HISS gives carbon at an interstitial site in baddeleyite (ZrO2) (total magnetic moment 0 μB for q = +4 and 1 μB for q = +3, metastable configuration at q = +4) (remark: one charge is never the lowest (negative U); such values missed their lab check) an E(q = +4, R_eq of q = +3) − E(q = +4, R_eq of q = +4) of 2.40 eV, a Huang-Rhys parameter for charge state +4, from the relaxed geometry of charge state +3 of 46, an effective phonon frequency ħΩ for charge state +4 in the +4/+3 configuration coordinate diagram of 50 meV, an E(q = +3, R_eq of q = +4) − E(q = +3, R_eq of q = +3) of 2.03 eV, a Huang-Rhys parameter for charge state +3, from the relaxed geometry of charge state +4 of 34 and an effective phonon frequency ħΩ for charge state +3 in the +4/+3 configuration coordinate diagram of 58 meV.
HSE06 on r2SCAN geometries gives an O atom (bonded to 1 Ga and 2 Zn; 3.36 Å from the defect) at interstitial H (charge -1; as a hydroxyl; nearest metals Zn at 2.4 Å, Zn at 2.4 Å, Zn at 2.4 Å, Zn at 2.7 Å and Ga at 2.9 Å) in a-GaZnO (Ga:Zn = 1:2) (remark: such values missed their lab check; a learned potential made the glass; it may ionize in a larger cell; metals trap two of the electrons, and in HSE06 such forms are almost never as stable as charge +1; includes a lasting rearrangement of the glass) a ¹⁷O C_Q of 5.29 MHz.
r2SCAN on HSE06 geometries predicts that calcium replacing aluminum paired with fluorine replacing oxygen in sapphire (Al2O3) (charge +1, spin 1/2, about C1 symmetry, nucleus: O with 3 Al at 1.86 to 1.95 Å, 1 O at 2.12 Å and 1 Ca at 2.13 Å, 2.12 Å from the atom with the most spin) has a nuclear quadrupole coupling constant of ¹⁷O of -5.85 MHz and an atomic spin population (Voronoi partitioning) of 0.403 electrons.
RPBE on rescaled r2SCAN geometries predicts that a free-standing 1.91 nm thick (100) film of OsSi (space group No. 221) (13 atomic layers, symmetric Si termination) (remark: functionals differ widely on its moments) has a density of states at the Fermi level of 0.410 states/(eV atom).
rev-vdW-DF2 with spin-orbit coupling gives a heterobilayer of PtSSe over GaS, AbbA CbA stacked, with the PtSSe layer's S, Pt and Se planes in that order going up (stacking written from the bottom layer up, anion sites capitalized, lattice mismatch fully accommodated by strain) (remark: not checked against measurements) a valence band maximum with respect to the top-side vacuum level, at 0.25 of the Γ→K distance of -5.323 eV, a fraction of the VBM probability density in layer 1 from the bottom of 33 %, a fraction of the VBM probability density in layer 2 from the bottom of 67 %, an E_CBM − E_vac(top) at 0.46 of the way from Γ to M of -4.302 eV, a projected weight of the lowest-energy conduction band state on layer 1 from the bottom of 5 % and a projected weight of the lowest-energy conduction band state on layer 2 from the bottom of 95 %.
optB88-vdW//rev-vdW-DF2 gives the splitting of CHCHCHCHC* into CHCHCH* and CHC* on the Mo5Si3(110) surface with silicon as the outermost layer (remark: not checked against measurements) a ΔE_rxn (species adsorbed separately) of 0.26 eV.
ωB97X-D3(BJ) predicts that Ga(CH3)3 + CH3SH → Ga(CH3S)(CH3)2 + CH4 (gas-phase protonolysis) has a ΔS of reaction at 1 bar and 298 K of -22.7 J/(mol K) and a ΔZPE_rxn of 7.3 kJ mol⁻¹.
PBEsol ΔSCF on r2SCAN+rVV10 geometries gives an N atom (in C8H25N4Sn; bonded to H, 2 C and Sn; donating an H bond to O) of reacted Sn(NMe2)4 (turned into C8H25N4Sn (with H from the slab, on Hf and N)) on amino-functionalized (001) facet of monoclinic-phase HfO2, carrying 3.8 NH2 bridges and 3.8 OH bridges per nm² (areal coverage of 0.95 per square nanometer) (remark: not checked against measurements; the surface is metastable, as it has a lower form; other products may be lower) a N 1s core-electron binding energy shift (ΔCEBE) relative to N attached to 2 C and one Sn in gaseous Sn(N(CH3)2)4 of 0.80 eV.